Compound & System & Theory & Remark & Reaction energy (each species adsorbed separately) [eV] \\
\hline
NH(a) → H(a) + N(a) on the Ir(111) surface with a preadsorbed NH layer of areal density 5.8 nm⁻² & A = 1.03 nm² & r²SCAN+rVV10//rev-vdW-DF2 & not checked against measurements & -0.04 \\
dissociation step *Ru(PF3)3 → *Ru(PF3)2 + *PF3 on the (0001) facet of Ru & - & RPBE//rev-vdW-DF2 & this method puts whole depositions too far uphill & 0.03 \\
the reaction OSiO* → SiO* + O* on Si-terminated CoSi2(111) & - & r²SCAN+rVV10//rev-vdW-DF2 & not checked against measurements & 1.35 \\
dissociation step *CH3CH(CH3)NCHCO → *CH3CH(CH3)NCH + *CO on the (111) facet of Ni & - & rev-vdW-DF2 & not checked against measurements & -0.95 \\